Calculated properties

* SnWF₅ (tin tungsten fluoride) (C2/c): r²SCAN+U hole mass (at 5° from the normal to the bc plane) 4.1 m_e, hole mass (along b) 10 m_e, hole mass (at 5° from c) 11 m_e
* Rb₂KZn₂F₇ (rubidium potassium zinc fluoride) (I4/mmm): DFT (r2SCAN) hole mass (in the ab plane) 1.4 m_e
* orthorhombic TmVO₃: r²SCAN+U hole mass (along a) 3.1 m_e, hole mass (along c) 10 m_e, hole mass (along b) 12 m_e
* At1 La1 Na2 O6 (R3̄): DFT (r2SCAN) hole mass (in the ab plane) 3.2 m_e, hole mass (along c) 2.9 m_e
* PdSc₃O₆ (palladium scandium oxide) (R3̄): DFT (r2SCAN) hole mass (in the ab plane) 18 m_e, hole mass (along c) 46 m_e
* stannum indium sulfide (In₄SnS₈) (R3m): DFT (r2SCAN) hole mass (in the ab plane) 3.5 m_e, hole mass (along c) 1.6 m_e
* CH₄N₄O₂ (Fdd2): r²SCAN+rVV10 hole mass (along c) 2.4 m_e, hole mass (along a) 6.7 m_e, hole mass (along b) 16 m_e
* FeAs2O (Pmc21): r²SCAN+rVV10 hole mass (along b) 2.7 m_e, hole mass (along a) 3.4 m_e, hole mass (along c) 6.2 m_e
* YCuSe2 (P2/m): DFT (r2SCAN) hole mass (at 16° from c) 0.55 m_e, hole mass (at 16° from the normal to the bc plane) 0.76 m_e, hole mass (along b) 0.88 m_e
* RbAlBr₄ (rubidium aluminum bromide) (Pnma): r²SCAN+rVV10 hole mass (along b) 1.2 m_e, hole mass (along c) 22 m_e, hole mass (along a) 38 m_e
* Cs₂Cu₂NiF₆ (cesium copper nickel fluoride) (C2/m): r²SCAN+U hole mass (along a) 20 m_e, hole mass (along b) 45 m_e
* NaPbLaBr6 (P-31c): r²SCAN+rVV10 hole mass (in the ab plane) 0.76 m_e, hole mass (along c) 0.78 m_e
* C₁₄H₁₈Fe (P1̄): r²SCAN+rVV10 hole mass (at 12° from a) 33 m_e
* C12H15N3O7S (P21): r²SCAN+rVV10 hole mass (along b) 6.1 m_e
* RuP₃ (ruthenium phosphide) (P1̄): DFT (r2SCAN) hole mass (at 23° from a) 0.78 m_e, hole mass (at 42° from b) 2.9 m_e, hole mass (at 23° from the normal to the ab plane) 6.2 m_e
* C₉H₂₄CoNP₂S (P1̄): r²SCAN+rVV10 hole mass (along b) 21 m_e